Simulation summary

(110) face of silicon capped with hydrogen atoms, reaction Si2H6(g) + H* → Si2H5* + H2(g) (exchange with a surface group; the molecule's Si atom gives one of its own H atoms to the leaving group, and takes the surface's) at a surface Si atom, slab model with a 1.25 nm² lateral cell by RPBE//r²SCAN+rVV10 (remark: not checked against measurements) => energy of adsorption before reaction, with negative values for bound states 0.13 eV, E(separated products) − E(separated reactants) 0.21 eV, ΔE_rxn from the separated reactants to the adsorbed products, prior to desorption 0.23 eV, desorption energy of the volatile product -0.02 eV
alpha-cristobalite SiO2 (101) surface, single silanol coverage 4.9 /nm², reaction O-Si(nPr)(OMe)2* + H2O → O-Si(OH)(OMe)2* + C3H8 (co-reactant's ligand exchange; following O-H* + Si(nPr)(OMe)3 → O-Si(nPr)(OMe)2* + MeOH; the grafted Si is bonded to one O of the surface), slab model with a 1.63 nm² lateral cell by ωB97M-V//r²SCAN+rVV10 (remark: not checked against measurements) => energy of adsorption before reaction, with negative values for bound states -0.57 eV, E(separated products) − E(separated reactants) -0.99 eV, reaction energy ΔE, separated reactants → separated products, at the most favorable site found -1.07 eV, ΔE_rxn from the separated reactants to the adsorbed products, prior to desorption -1.32 eV, desorption energy of the volatile product 0.33 eV